With LAK + Landauer transport, we obtain for the Σ29 (423)[11-2] symmetric tilt grain boundary in fcc Rh (remark: the same calculation in r2SCAN missed its lab check) a specific resistance of 0.391 fΩ m², a mean electron reflection probability of 47.2 % and a G/A (Landauer) of 1.208 ×10¹⁵ S/m². Calculations on the Ni-rich antiphase boundary on (1 1 1) with displacement vector 1/2[1 0 0] in fluorite NiSi2 with LAK + Landauer transport (remark: the same calculation in r2SCAN missed its lab check on pure metals' clean boundaries) yield a specific resistance of 0.537 fΩ m², a mean electron reflection probability of 22.9 % and a G/A (Landauer) of 0.4258 ×10¹⁵ S/m².